Simulation summary

With hybrid DFT (HSE06), we obtain for the Sn-H pair (Sn(Ge)–H(i)) in zinc-blende Si0.5Ge0.5 (an ordered alloy, charge 0, spin 1/2, about C3v symmetry, nucleus: Si with 4 Ge at 2.40 to 2.41 Å and 1 H at 2.53 Å, 5.93 Å from the atom with the most spin, mean of 3 alike) (remark: this charge is never the stable one; sensitive to the k-mesh; the isotropic part lacks core polarization) a smallest-magnitude principal value of the ²⁹Si hyperfine tensor of 2.19 MHz, a ²⁹Si A-tensor principal component of second-largest magnitude of 2.55 MHz and a largest-magnitude principal value of the ²⁹Si hyperfine tensor of -7.89 MHz.